DFT results

- Mg₁₁BeSnSi₁₁As₂₄ [P1]: r2SCANh E_f -0.41 eV atom⁻¹
- trirutile Ta₂VO₆: r2SCAN+rVV10 E_f -3.02 eV atom⁻¹
- Ba₂Sr(O₂)₃ [C2/m]: r2SCAN meta-GGA E_f -2.08 eV atom⁻¹
- Y₁₁ThTa₃TcO₂₈ [P2]: PBE0 E_f -3.50 eV atom⁻¹
- (H₃O)Cd(HCl)Cl₂F [C2/m]: r2SCAN+rVV10 E_f -1.22 eV atom⁻¹
- CuMgTi2O6 [P-1]: r2SCAN+U E_f -2.75 eV atom⁻¹
- Rh₂Bi [Fm3̄m]: r2SCAN meta-GGA E_f 0.09 eV atom⁻¹
- Ba₃Ti₂Ta₂O₁₂ [Pn3̄m]: HSE06 hybrid DFT E_f -3.12 eV atom⁻¹
- Cu₂InGaO₄ [P3̄m1]: r2SCAN meta-GGA E_f -1.36 eV atom⁻¹
- BeHf₄Zr₂Cl₁₂ [P1̄]: r2SCAN+rVV10 E_f -1.88 eV atom⁻¹
- Mg₃CoO₄ [Pm3̄m]: r2SCAN+U E_f -2.60 eV atom⁻¹
- CoGa₂Al [Cmmm]: r2SCAN meta-GGA E_f -0.21 eV atom⁻¹
- VCrSnSb [P3m1]: r2SCAN meta-GGA E_f 0.03 eV atom⁻¹
- Cu₄Al₃Te₇ [C2]: r2SCAN meta-GGA E_f -0.37 eV atom⁻¹
- TmMnFe₅Sn₆ [Cmm2]: r2SCAN meta-GGA E_f -0.10 eV atom⁻¹
- MgBeAl₂Si₂N₆ [Cm]: r2SCAN meta-GGA E_f -1.43 eV atom⁻¹
- AlSbO4 [I41md]: r2SCAN meta-GGA E_f -2.31 eV atom⁻¹
- Y3Ta12NbO36 [P1]: r2SCANh E_f -3.22 eV atom⁻¹
- βII-Li₃VO₄: r2SCAN+rVV10 E_f -2.58 eV atom⁻¹
- CsGaSi2As4 [I-4m2]: HSE06+D3 E_f -0.23 eV atom⁻¹
- ZnIn₅Al₃SnN₁₀ [P1]: r2SCAN meta-GGA E_f -0.53 eV atom⁻¹
- CsRu₄GaAl₂Ge [P4/nmm]: r2SCAN+rVV10 E_f -0.36 eV atom⁻¹
- In₈Ge₇O₂₄(CO₄) [Pm]: r2SCAN meta-GGA E_f -1.76 eV atom⁻¹
- SrSiO3 [P-1]: r2SCAN meta-GGA E_f -3.25 eV atom⁻¹; vs experiment: SrSiO3 (C2/c): formation enthalpy = -1633.9 kJ/mol, or -3.3868 eV/atom (298 K)